We ran HSE06+D3 on TiCrZnSe3S (space group P4_1) and found that its atomic volume is 19.9 Å³ per atom. We ran r2SCAN+rVV10 on GeMoO5 (space group P4/nmm) and found that its magnetic moment per atom is 0.00 μ_B/atom. We ran r2SCAN on ordered Ga0.5Al1.5O3 (space group Pc) (no spin) and found that its atomic volume is 8.8 Å³ per atom. We ran r2SCAN+U on Fe2O(SO4)2·6H2O (space group P-1) and found that its atomic volume is 10.8 Å³ per atom. We ran r2SCAN+rVV10 on PbTl4Te3 (space group I4/mcm) and found that its magnetic moment per atom is 0.00 μ_B/atom. When InAl3N4 (space group Pmn21) is calculated with r2SCAN, the ρ is 4.54 g/cc, the energy above the convex hull of competing phases is 23 meV per atom and the energy of cohesion is 5.27 eV atom⁻¹. We ran r2SCAN on Mn2Y2O3S2 (space group I-4m2) and found that its bulk modulus is 88 GPa. When Zn2MnAs2 (space group P-3m1) is calculated with r2SCAN, the atomic volume is 18.6 Å³ per atom.